DFT results

Formula; Space group; System; Theory; Remark; Result
Co2Pd6Ni; Fmmm; +1.5% biaxial strain in the (001) plane, other dimensions held; r²SCAN; -; "density of states within about 0.2 eV of the Fermi energy 0.777 states/eV per atom; spin polarisation in the vicinity of the Fermi level -57.41 %; highest spin magnetic moment among all atomic sites 2.257 μ_B; energy relative to the unstrained structure 6.719 meV/atom; half-trace of the in-plane stress tensor (compression negative) 5.116 GPa"
Pd₄Zn₃Ag₂ intermetallic; Immm; with the lattice vectors of Pd₄Cd₃Ag₂; GGA-PBEsol; -; density of states within about 0.2 eV of the Fermi energy 0.332 states/eV per atom
L12 NbCo₃; -; -; LDA+SOC; -; "density of states within about 0.2 eV of the Fermi energy 1.064 states/eV per atom; mean carrier speed at the Fermi energy 2.521 10⁵ m/s"
Co3AgCu4; Cm; +1.12% shear strain between [100] and [010]; GGA-PBEsol; -; "density of states within about 0.2 eV of the Fermi energy 0.873 states/eV per atom; spin polarisation in the vicinity of the Fermi level -58.07 %; highest spin magnetic moment among all atomic sites 1.654 μ_B; energy relative to the unstrained structure 0.209 meV/atom; shear stress 0.505 GPa"
Co4Pd3Ni3; P3m1; -; BEEF-vdW; -; "density of states within about 0.2 eV of the Fermi energy 1.153 states/eV per atom; spin polarisation in the vicinity of the Fermi level -70.96 %; highest spin magnetic moment among all atomic sites 1.849 μ_B"
titanium chromium antimonide Ti₆CrSb₂; Amm2; -; WC; -; density of states within about 0.2 eV of the Fermi energy 1.104 states/eV per atom
NbMoS4; R3m; at 1.5 GPa; DFT-LDA; doubtful: the average over energy may be far from the value at the Fermi level itself, and can even change the other way; density of states within about 0.2 eV of the Fermi energy 0.441 states/eV per atom
copper tantalum antimonide CuTa₂Sb₃; P4̄m2; -; r2SCAN+SOC; -; density of states within about 0.2 eV of the Fermi energy 0.492 states/eV per atom
AgGa₆Sn intermetallic; P4/mmm; -; GGA-PBEsol; -; density of states within about 0.2 eV of the Fermi energy 0.391 states/eV per atom
niobium tungsten selenide Nb₃WSe₆; R3; -; HSE; doubtful: the average over energy may be far from the value at the Fermi level itself, and can even change the other way; density of states within about 0.2 eV of the Fermi energy 0.506 states/eV per atom
Ti3TaAl2C2; P3m1; +1.5% biaxial strain in the (10-10) plane, other dimensions held; r²SCAN; -; "density of states within about 0.2 eV of the Fermi energy 0.352 states/eV per atom; energy relative to the unstrained structure 7.413 meV/atom; half-trace of the in-plane stress tensor (compression negative) 5.606 GPa"
platinum silicide Pt₂Si₃; P6₃/mmc; at a pressure of 8 GPa; DFT-LDA; -; density of states within about 0.2 eV of the Fermi energy 0.266 states/eV per atom